Simulation summary

r²SCAN gives tetragonal Ta$_2$W$_2$As (P4mm) an elastic shear modulus of 109 GPa and a Young's modulus (Y) of 265 GPa.
r2SCAN+rVV10 predicts that hexagonal CaBe$_4$SnO$_7$ (P6$_3$mc) has an elastic shear modulus of 114 GPa and a Young's modulus (Y) of 288 GPa.
GGA-PBEsol gives hexagonal ZrMo$_3$N$_6$ (P6$_3$/mcm) an elastic shear modulus of 149 GPa and a Young's modulus (Y) of 383 GPa.
r2SCAN+rVV10 gives monoclinic Cs$_2$SbOF$_5$ (Cm) an elastic shear modulus of 14 GPa and a Young's modulus (Y) of 36 GPa.